Q: What does r²SCAN ΔSCF on r²SCAN+rVV10 geometries give for a Br atom (bonded to Ti; one of 4 alike) of intact adsorbed TiBr4 on dimerized Si(100) (2×1) fully covered by OH/H pairs, one per dimer, with the OH groups in line along one side of the row (coverage 0.85 per nm²) (remark: not checked against measurements; the surface is metastable, as it has a lower form)?
A: The Br 3d5/2 BE shift, initial-state part (reference: Br bonded to Ti in gas-phase TiBr4) is -0.94 eV.